Simulation summary

## hydroxylated m-ZrO<sub>2</sub>(-111) slab carrying 4.5 bridging OH per nm², reaction [C2H3O2]* + MoCl5 → Cl* + [C2H3O2]MoCl4* at a full inhibitor layer of acetic acid (bound by AcOH + OH* → C2H3O2* + H2O; 4.5 per nm²), 1.33 nm² supercell
HSE06-D3(BJ)//r2SCAN+rVV10 results
remark: not checked against measurements; in the adsorbed product the ligand only bridges to the surface; other bonds change too
reaction energy (from the separated reactants to the adsorbed products): -1.13 eV

## single HF molecule interacting with a perfect freestanding hexagonal SiO<sub>2</sub> bilayer, at the equilibrium physisorption geometry
HSE06-D3(BJ) on r2SCAN+rVV10 geometries results
calculated gap between the filled and empty levels at Γ (in a periodic sheet of 84 atoms): 7.35 eV